| crystal | space group | case | method | remark | result | experimental value |
|---|---|---|---|---|---|---|
| Cu2NiCo | P-6m2 | double counting: fixed, bands: pbesol, kelvin: 600 | PBEsol+DMFT at 600 K with a fixed double counting, paramagnetic, with an assumed rate for phonons | sensitive to the assumed scattering | paramagnet's Seebeck coefficient at 600 K by DMFT -31 μV/K | - |
| Bi2CaO4 | C2/c | - | r²SCANh | - | theoretical least direct gap 3.78 eV; theoretical band gap with spin-orbit coupling 3.61 eV; density 7.03 g/cm³; energy above competing phases -16 meV/atom | - |
| perovskite praseodymium scandate | - | - | r2SCAN | - | formation energy -3.77 eV per atom | - |
| CaGa2O4 | Pna21 | - | r²SCANh, of the electrons alone, at long wavelengths | - | birefringence 0.041; refractive index 1.777 | CaGa2O4 (phase not stated): refractive index 1.778 (at 589 nm, greatest principal value) |
| AlMn2Na5F12 (112) | P-1 | - | r²SCAN+U | - | ionization potential 4.88 eV | - |
| Cd2Hg (11-21) | P6_3/mmc | - | r²SCAN+rVV10 | - | surface energy 0.67 J/m² | - |
| Ni4FeGd (21-31) | P6/mmm | - | r2SCAN | - | surface energy 2.07 J/m² | - |
| NiFe3 (100) | Pm-3n | - | r2SCAN | - | work function 4.29 eV | - |
| WRuB6 | Imm2 | - | r2SCAN | - | shear modulus 229 GPa; Young's modulus 550 GPa | - |
| Ir2Hf3Dy | Pmc2_1 | - | r2SCAN | - | formation energy -0.83 eV per atom | - |
| Sn3CuNi2Zr3 (01-12) | P3m1 | spin-paired calculation | r2SCAN | - | surface energy 1.78 J/m² | - |
| Ni2SrP2 (105) | I4/mmm | spin-paired calculation | r2SCAN | - | surface energy 0.85 J/m² | - |